- SiCl4 surface species on tetragonal MoSi2(110) with Mo and Si in the outermost layer: RPBE//rev-vdW-DF2 (remark: the same calculation in rev-vdW-DF2 missed its lab check on binding energies) adsorption free energy in the harmonic approximation at 200 °C and 10 Pa 0.81 eV, adsorption free energy in the harmonic approximation at 300 °C and 10 Pa 1.05 eV, adsorption free energy in the harmonic approximation at 400 °C and 10 Pa 1.28 eV
- Al(N(CH3)2)(CH3)2* on Al-terminated Al3Ti(110): r²SCAN+rVV10//rev-vdW-DF2 (remark: the same calculation in rev-vdW-DF2 missed its lab check on binding energies; some starts fell apart, so it may be short-lived) adsorption free energy in the harmonic approximation at 200 °C and 10 Pa -0.36 eV, adsorption free energy in the harmonic approximation at 300 °C and 10 Pa -0.05 eV, adsorption free energy in the harmonic approximation at 400 °C and 10 Pa 0.26 eV
- SiCl3I/t-WSi2(112) (Si-terminated): r²SCAN+rVV10//rev-vdW-DF2 (remark: the same calculation in rev-vdW-DF2 missed its lab check on binding energies) adsorption free energy in the harmonic approximation at 200 °C and 10 Pa 0.74 eV, adsorption free energy in the harmonic approximation at 300 °C and 10 Pa 0.99 eV, adsorption free energy in the harmonic approximation at 400 °C and 10 Pa 1.24 eV
- Zn(C2H5)F_ads on ruthenium (0001): r²SCAN+rVV10//rev-vdW-DF2 (remark: the same calculation in rev-vdW-DF2 missed its lab check on binding energies) adsorption free energy in the harmonic approximation at 200 °C and 10 Pa -0.68 eV, adsorption free energy in the harmonic approximation at 300 °C and 10 Pa -0.44 eV, adsorption free energy in the harmonic approximation at 400 °C and 10 Pa -0.20 eV
- AlH2(hfac) on Cu(111), hfac: hexafluoroacetylacetonate: optB88-vdW//rev-vdW-DF2 (remark: the same calculation in rev-vdW-DF2 missed its lab check on binding energies; a bond is so stretched that an adsorbate may be little more than its pieces) adsorption free energy in the harmonic approximation at 200 °C and 10 Pa -0.01 eV, adsorption free energy in the harmonic approximation at 300 °C and 10 Pa 0.28 eV, adsorption free energy in the harmonic approximation at 400 °C and 10 Pa 0.56 eV
- Al(N(CH3)2)2F* on RhAl(110) with mixed Al/Rh termination: r²SCAN+rVV10//rev-vdW-DF2 (remark: the same calculation in rev-vdW-DF2 missed its lab check on binding energies) adsorption free energy in the harmonic approximation at 200 °C and 10 Pa -1.40 eV, adsorption free energy in the harmonic approximation at 300 °C and 10 Pa -1.08 eV, adsorption free energy in the harmonic approximation at 400 °C and 10 Pa -0.77 eV
- Ni(acac)2 adsorbed on Ni/Si-terminated NiSi(111), acac: acetylacetonate: r²SCAN+rVV10//rev-vdW-DF2 (remark: the same calculation in rev-vdW-DF2 missed its lab check on binding energies; an adsorbed state has a lower form, perhaps behind a barrier) adsorption free energy in the harmonic approximation at 200 °C and 10 Pa -1.30 eV, adsorption free energy in the harmonic approximation at 300 °C and 10 Pa -0.97 eV, adsorption free energy in the harmonic approximation at 400 °C and 10 Pa -0.65 eV
- CH3C(O)CHCCH2 adsorbed at the (011) face of IrSi with Si termination (axis convention b < a < c): r²SCAN+rVV10//rev-vdW-DF2 (remark: the same calculation in rev-vdW-DF2 missed its lab check on binding energies) adsorption free energy in the harmonic approximation at 200 °C and 10 Pa -1.72 eV, adsorption free energy in the harmonic approximation at 300 °C and 10 Pa -1.40 eV, adsorption free energy in the harmonic approximation at 400 °C and 10 Pa -1.08 eV
- Ni(tmeda)Cl2 adsorbed on Ni-terminated δ-Ni2Si(100) (axes b < a < c), tmeda: tetramethylethylenediamine: rev-vdW-DF2 (remark: this method missed its lab check on binding energies) adsorption free energy in the harmonic approximation at 200 °C and 10 Pa -1.19 eV, adsorption free energy in the harmonic approximation at 300 °C and 10 Pa -0.92 eV, adsorption free energy in the harmonic approximation at 400 °C and 10 Pa -0.64 eV
- SiF2I2 surface species on a NiSi2(111) slab with silicon termination: optB88-vdW//rev-vdW-DF2 (remark: the same calculation in rev-vdW-DF2 missed its lab check on binding energies) adsorption free energy in the harmonic approximation at 200 °C and 10 Pa 0.71 eV, adsorption free energy in the harmonic approximation at 300 °C and 10 Pa 0.97 eV, adsorption free energy in the harmonic approximation at 400 °C and 10 Pa 1.23 eV
- NiI2_ads on nickel (111): r²SCAN+rVV10//rev-vdW-DF2 (remark: the same calculation in rev-vdW-DF2 missed its lab check on binding energies) adsorption free energy in the harmonic approximation at 200 °C and 10 Pa -2.84 eV, adsorption free energy in the harmonic approximation at 300 °C and 10 Pa -2.57 eV, adsorption free energy in the harmonic approximation at 400 °C and 10 Pa -2.30 eV
- c-CH2CH2CH2CH2CH2/Ir(111): optB88-vdW//rev-vdW-DF2 (remark: the same calculation in rev-vdW-DF2 missed its lab check on binding energies) adsorption free energy in the harmonic approximation at 200 °C and 10 Pa 0.45 eV, adsorption free energy in the harmonic approximation at 300 °C and 10 Pa 0.70 eV, adsorption free energy in the harmonic approximation at 400 °C and 10 Pa 0.94 eV